First-principles data

At the DFT-r2SCAN level, Si substituting for N (site 1 of 3) in InAl5N3P3 (space group P3m1) (1 in 12) shows a substitution energy of 4.07 eV.
At the DFT-HSE06 level, Ag_Pd (4-fold site) in ZnPd₃Y₂Si₄ (space group P4̄m2, No. 115) (sublattice concentration 1/12) shows a density of states within about 0.4 eV of the Fermi level of 0.265 states/eV per atom.
At the DFT-HSE06 level, the (100) surface of BaScAu (space group P4/nmm) (9.6 Å film) shows a density of states within about 0.2 eV of the Fermi level of 0.781 states/eV per atom.
At the DFT-r2SCAN level, Ag₆TiZr₂Hf₃ (space group Cmm2, No. 35) shows a transverse speed of sound in a polycrystal of 2.284 km/s and an elastic Debye temperature of 284.3 K.
According to DD-r2SCANH, Bi substituting for Sb in RbSrSb (space group P4/nmm) (1 in 8) has a computed widest gap near the Fermi level of 2.181 eV and a computed gap between filled and empty levels of 2.181 eV.
According to PET-OMat-S (machine-learned potential), Sb_Pb (site 2 of 4) in ordered PbS₀.₁₂₅Te₀.₈₇₅ (space group P1̄, No. 2) (sublattice concentration 1/16) has a substitution energy of 0.96 eV.
According to DFT-PBEsol, the (111) surface of Mg3Ga (space group Pm-3m) (12.4 Å film) has a work function of 3.79 eV.
At the DFT-PBEsol level, Sc substituting for Ta (6-fold site) in Ta3C2 (space group R-3m) (1 in 21) shows a substitution energy of -0.63 eV.
At the sX-LDA level, Hg₂SnCs₂Te₄(0 1 0) (space group C2/m, No. 12) (9.4 Å thick layer) shows an ionization potential of 4.17 eV.
At the rMS-RPBEl level, ordered In₀.₂Al₀.₈P₀.₂As₀.₈(0 1 0) (space group Cm, No. 8) (6.1 Å thick layer) (remark: doubtful: it includes the strain energy of another functional's geometry) shows a surface energy of 0.71 J/m².
At the DFT-r2SCAN level, a neutral Nb vacancy (next to 7 Al, 5 Co and 4 Nb) in NbCoAl (space group Amm2) (36-atom cell, from the pure elements) shows a defect formation energy of 3.48 eV.
At the DFT-HSE06 level, the (010) surface of MnCr2WO8 (space group Cmmm) (9.6 Å film) (remark: not the ground state) shows an ionization potential of 6.85 eV.
At the DFT-r2SCAN level, Sr4NiS6 (space group R-3c) shows a hole mass (harmonic mean over directions) of 0.756 m_e.
According to DFT-PBEsol, CaRbCsH₄ (space group Cmcm, No. 63) has a volume of 21.5 Å³ per atom.
According to DFT-r2SCAN, Zn₆AuPd₂(101̄0) (space group P6̄2m, No. 189) (6.4 Å thick layer) has a density of states within about 0.2 eV of the Fermi level of 0.396 states/eV per atom.
At the DFT (LDA) level, neutral V_Zr in ordered Hf₀.₅Zr₀.₅Fe₂ (space group F4̄3m, No. 216) (supercell of 24 atoms) shows a density of states within about 0.4 eV of the Fermi level of 1.087 states/eV per atom, a spin polarisation near the Fermi level of -7.14 %, a net spin moment of the cell of 23.14 μB and a largest spin moment on one atom of 1.789 μB.